{"formula": "hafnium oxide", "sg": "#29", "case": "Ta on the Hf site, charge -2, spin 1/2, about C1 symmetry, nucleus: Hf with 7 O at 2.05 to 2.44 Å, 3.09 Å from the atom with the most spin", "xc": "r2SCAN on HSE06 geometries", "remark": "hardly checked against measurements for such a metal; this charge is never the stable one; the electron may be partly the host's own; the isotropic part lacks core polarization", "isotropic ¹⁷⁷Hf hyperfine coupling a [MHz]": 19.7, "axial ¹⁷⁷Hf hyperfine coupling b (A∥ = a + 2b) [MHz]": 3.82}